Simulation summary

As-doped wurtzite AlN (4.17% anion substitution), σ = 0, Al₄₈N₄₆As₂ supercell by r2SCAN+rVV10 -> effective coordination number (ECN) of Al 3.9, average bond length lav of Al 1.901 angstrom, effective coordination number (ECN) of N 4.0, average bond length lav of N 1.898 angstrom, effective coordination number (ECN) of As 4.5, average bond length lav of As 2.312 angstrom
wurtzite Al₀.₇₅Sc₀.₂₅N containing 16.7 at.% gallium relative to total cations, (0001) film, equibiaxial strain -1%, one SQS realization, cell contents Al₂₈Sc₁₂Ga₈N₄₈ by r2SCAN+rVV10 -> effective coordination number (ECN) of Al 4.0, average bond length lav of Al 1.893 angstrom, effective coordination number (ECN) of Ga 4.0, average bond length lav of Ga 1.949 angstrom, effective coordination number (ECN) of Sc 4.0, average bond length lav of Sc 2.064 angstrom
wurtzite Al₀.₇₅Sc₀.₂₅N doped with Zn on 6.25% of cation sites and charge-compensated by vacancies on 2.08% of the N sites, 0 GPa, Al₃₃Sc₁₂Zn₃N₄₇ quasirandom supercell, single configuration by r2SCAN+rVV10 -> effective coordination number (ECN) of Al 3.9, average bond length lav of Al 1.897 angstrom, effective coordination number (ECN) of Sc 4.0, average bond length lav of Sc 2.075 angstrom, effective coordination number (ECN) of Zn 3.3, average bond length lav of Zn 1.987 angstrom
LaAlO₃ (perovskite), stress-free, space group Imma by r2SCAN+rVV10 (remark: not checked against measurements; its symmetry isn't settled) -> ECN of Al 6, maximum deviation of aluminum from its ideal crystallographic position 0.00 angstrom, maximum deviation of oxygen from its ideal crystallographic position 0.18 angstrom
Pca2₁ ZrO₂ with Al on 12.5% and Nb on 12.5% of the cation sites, 0 GPa, Zr₂₄Al₄Nb₄O₆₄ quasirandom supercell, single configuration by r2SCAN+rVV10 -> effective coordination number (ECN) of Al 5.4, average bond length lav of Al 1.927 angstrom, effective coordination number (ECN) of Zr 6.3, average bond length lav of Zr 2.123 angstrom, effective coordination number (ECN) of Nb 5.8, average bond length lav of Nb 2.007 angstrom
(Mg, Hf) co-doped layered hexagonal Al₀.₆₇Sc₀.₃₃N with 8.33% Mg and 8.33% Hf on the cation sites, layers held flat, 0 GPa, Al₂₄Sc₁₆Hf₄Mg₄N₄₈ quasirandom supercell, single configuration by r2SCAN+rVV10 -> effective coordination number (ECN) of Al 4.4, average bond length lav of Al 1.980 angstrom, effective coordination number (ECN) of Sc 4.8, average bond length lav of Sc 2.122 angstrom, effective coordination number (ECN) of Hf 4.9, average bond length lav of Hf 2.098 angstrom
antipolar orthorhombic HfO₂ (Pbca) with 6.25% of the cations replaced by Al and 3.12% of the anions by F, 0 GPa, Hf₃₀Al₂O₆₂F₂ quasirandom supercell, single configuration by r2SCAN+rVV10 -> effective coordination number (ECN) of Al 5.8, average bond length lav of Al 1.958 angstrom, effective coordination number (ECN) of Hf 6.8, average bond length lav of Hf 2.129 angstrom, effective coordination number (ECN) of O 3.4, average bond length lav of O 2.117 angstrom
aluminum-substituted tetragonal ZrO₂ (P42/nmc) with a cation doping level of 12.5%, a compensating vacancy concentration of 3.12% of O sites and sequential dopant filling of adjacent cation layers parallel to (010) of the ferroelectric phase, σ = 0, Zr₂₈Al₄O₆₂ supercell by r2SCAN+rVV10 -> effective coordination number (ECN) of Al 4.2, average bond length lav of Al 1.805 angstrom, effective coordination number (ECN) of Zr 6.7, average bond length lav of Zr 2.152 angstrom, effective coordination number (ECN) of O 3.1, average bond length lav of O 2.091 angstrom